First-principles data

compound & symmetry & theory & density of states within about 0.2 eV of the Fermi level [states/eV per atom] & mean Fermi velocity [10⁵ m/s] & Drude plasma energy (mean over directions) [eV] & resistivity times mean free path, ρλ (mean over directions) [10⁻¹⁶ Ω m²] \\
\hline
VPd & Pmma, #51 & r²SCAN & 1.186 & 3.002 & 5.057 & 7.111 \\